Formula; Symmetry; Case; Method; Result
Ni6SbTe2; I4mm, #107; under biaxial strain of +1% in the (110) plane; PBEsol; N(E) within ~0.2 eV of E_F 0.715 states/eV per atom
AgSb2Au; Cmmm, #65; -; r2SCAN+D3(BJ); "N(E) within ~0.2 eV of E_F 0.367 states/eV per atom; Fermi velocity averaged over the Fermi surface 12.83 10⁵ m/s"